Simulation summary

| Formula | Symmetry | System | Functional | Result |
|---|---|---|---|---|
| dihafnium silicide(321) slab | I4/mcm, tetragonal | - | r2SCAN | γ_surf 2.5 J m⁻² |
| MgVO3 | Cmcm | (111) surface | r2SCAN | molecular adsorption energy of H₂O with the functional used -0.81 eV |
| MnFe₃Al₄ | P4/mmm, tetragonal | - | r2SCAN | site magnetic moment (max.) 2.98 μB; magnetic polarization J 0.06 T; absolute spin polarisation at the Fermi level 15 %; energy change from FM to the most stable non-FM ordering -77 meV per magnetic atom |
| Pd2Cu2H | P4/mmm | - | r2SCAN | theoretical band gap 0.0 eV |
| Y3Fe2Ga3O12 | Ia-3d | - | r2SCAN+U | site magnetic moment (max.) 4.05 μB; magnetic polarization J 0.00 T; energy change from FM to the most stable non-FM ordering -11 meV per magnetic atom |
| stannite-type CuZn₂InSe₄ | - | - | the study of doping limits (r2SCAN, against HSE06's band edges) | n-type Fermi-level limit below E_C 0.173 eV; p-type doping limit above the VBM 0.30 eV |
| AgCd₂ | Fm-3m, cubic | - | r2SCAN | net spin moment 0.0 Bohr magnetons per atom |
| Na₂BSO₄F₃ | P-1, triclinic | - | r2SCAN+rVV10 | net spin moment 0.0 Bohr magnetons per atom |